Computed values

| Crystal | Space group | Case | Method | Average DOS within approximately ±0.4 eV of the Fermi level [states/eV per atom] |
|---|---|---|---|---|
| rock-salt LaTe | Fm-3m | Hf substituting for La, 1 in 16 | r2SCAN | 0.709 |